First-principles data

r2SCAN gives the (140) surface of Y2Mn2B7C in Pmc21 a workfunction of 3.71 eV. r2SCAN predicts that the (100) surface of Rh$_{3}$In$_{5}$GaTe in Fmm2 has a workfunction of 4.29 eV. r2SCAN predicts that the (061) surface of Fe$_{3}$Co$_{2}$B$_{2}$ in Cmmm has a workfunction of 4.79 eV. r2SCAN predicts that the (201) surface of Ta$_{10}$Ni$_{2}$Rh$_{3}$ in Pnnm (no spin) has a workfunction of 4.09 eV.